Computed values

r2SCAN+rVV10 run on ScOBr (space group Pmmn) finished: modulus of elasticity in shear = 26 GPa, Young's modulus E = 63 GPa
GGA-PBE run on ThPbCl₆ (space group R-3, no. 148) finished: enthalpy of formation = -1.83 eV atom⁻¹
r2SCAN+rVV10 run on ordered BaAs₀.₅P₂.₅ (space group Cm, no. 8) finished: theoretical energy gap = 0.76 eV
r2SCAN+rVV10 run on FeCaB (space group P4/nmm, no. 129) (remark: the magnetic order is undecided) finished: total magnetic moment per atom = 0.34 μ_B/atom
r²SCAN run on PdSrTeF (space group P4/nmm, no. 129) finished: volume = 21.2 A^3/atom
AFQMC on cohesion (against r2SCAN) run on ZnLi₂S₂ (space group P3m1, no. 156) finished: ΔE_coh (AFQMC − DFT) = 0.07 eV atom⁻¹
r²SCAN run on NaThFeH5 (space group Imm2) finished: total magnetic moment per atom = 0.00 μ_B/atom
r²SCAN run on TbLuS3 (space group Cmcm) finished: enthalpy of formation = -2.37 eV atom⁻¹
r2SCAN+rVV10 run on LiH5TeO6 (space group P1) finished: volume = 8.2 A^3/atom
r2SCAN+rVV10 run on Mn₂CuTlTe₄ (space group Cmcm, no. 63) finished: maximum local moment m_max = 4.24 Bohr magnetons, magnetization = 0.45 T, abs(P(EF)) = 73 %, energy by which FM order is favored over the best competing order = 16 meV per magnetic atom
r²SCAN run on Chevrel-phase Mo₆SrS₈ finished: density = 5.25 g/cm3, decomposition energy (negative if stable) = -40 meV atom⁻¹, cohesive energy per atom = 5.00 eV atom⁻¹, DOS at the Fermi level = 0.37 per eV per atom
r²SCAN run on Ba3ReO2N3 (space group C2/m) finished: enthalpy of formation = -1.72 eV atom⁻¹
r2SCAN+rVV10 run on cadmium disulfate (space group C2/c, no. 15) finished: density = 3.24 g/cm3, cohesive energy per atom = 4.11 eV atom⁻¹
GGA-PBE run on Mn₂NiZnF₈ (space group Immm, no. 71) finished: enthalpy of formation = -2.16 eV atom⁻¹
r²SCAN run on Rb2KTaSe4 (space group P-1), no spin finished: enthalpy of formation = -1.33 eV atom⁻¹
r2SCAN+rVV10 run on KRuO3 (space group Pm-3m) finished: density = 5.39 g/cm3, cohesive energy per atom = 4.65 eV atom⁻¹